Calculated properties

AlVO$_{4}$ [Cmcm], using the ScVO$_{4}$ cell parameters | HSE | theoretical smallest direct gap 4.358 eV
Zr$_{2}$CN$_{4}$ [P$\bar{3}$m1] | r²SCAN | mean electron mass 0.73 m_e
CsRbHOCl [P1] | DFT-LDA (remark: doubtful) | hole mass (harmonic mean over directions) 2.066 m_e
MgZnSe$_{2}$ [P$\bar{4}$m2], m/n superlattice, m = 2, n = 2 | GGA-PBEsol | mean lattice thermal conductivity at 300 K 10.69 W/(m K) | lattice thermal conductivity across the c axis at 300 K 11.66 W/(m K) | lattice thermal conductivity along the c axis at 300 K 8.737 W/(m K) | mean lattice thermal conductivity at 300 K with a single isotope of each element 11.14 W/(m K)
Ti$_{2}$MoC [C2/m], using the Ti$_{2}$NbC cell parameters | revTPSS | density of states within about 0.2 eV of the Fermi level 1.002 states/eV per atom | mean Fermi velocity 2.754 10⁵ m/s
Na2Al2S3Te [C2] | r²SCAN | static permittivity 8
InAl2As2Sb [Pm] | SevenNet-0+D3(BJ) (machine-learned potential) | energy of formation -0.2 eV/atom
VCuAl [I4mm] | GGA-PBEsol | resistivity times mean free path, ρλ (mean over directions) 13.80 10⁻¹⁶ Ω m² | resistivity times mean free path, ρλ (in the basal plane) 11.87 10⁻¹⁶ Ω m² | resistivity times mean free path, ρλ (along c) 20.50 10⁻¹⁶ Ω m² | Poisson's ratio (Hill average) 0.297 | longitudinal speed of sound in a polycrystal 6.521 km/s | transverse speed of sound in a polycrystal 3.502 km/s
Ge$_{3}$Se$_{4}$O$_{2}$ [P1], (010) in-plane biaxial strain of -2.4% | evGW0@PBEsol | theoretical band gap 2.5 eV
Cd$_{7}$S$_{5}$Se$_{2}$ [R3m] | DFT-LDA | theoretical band gap 0.4 eV
HfSn$_{2}$S$_{5}$Se [P3m1] | rVV10 | elastic constant C13 14.03 GPa | elastic constant C33 35.64 GPa | elastic constant C44 8.57 GPa | Poisson's ratio (Hill average) 0.261
AlNiCu [P4mm] | SevenNet-0 (machine-learned potential) | elastic constant C11 144.2 GPa | elastic constant C12 172.6 GPa | elastic constant C13 142.4 GPa | elastic constant C33 226.6 GPa | elastic constant C44 55.62 GPa